Simulation summary

At the CAM-B3LYP level, Hf₂PtSe₆ in R3̄ shows a computed energy gap of 3.82 eV.
At the PET-OMat-S (machine-learned potential) level, Fe₂SnZr in Fm3̄m shows an atomic volume of 15.2 Å³ per atom.
At the r2SCAN meta-GGA level, BIn₃P₄ in Imm2 ((001)-plane biaxial strain: +2.4%) shows an atomic volume of 23.5 Å³ per atom.
At the MS-PBEl level, HfO₄Pt in Cmmm (optimized from a Cmmm geometry) (remark: doubtful: it includes the strain energy of another functional's geometry) shows an energy relative to the I41md phase of -17.40 meV atom⁻¹.